Computed values

At the DFT-HSE06 level, the SrV4O9(001) surface (space group P4/n, No. 85) (Sr termination above 4 O and 4 V, from the bulk band edges) shows an electron affinity of 0.72 eV.
At the DFT-r2SCAN level, the ZrRhSn(0001) surface (space group P-62c, No. 190) (Rh termination above 3 Sn) shows an electron work function of 4.60 eV.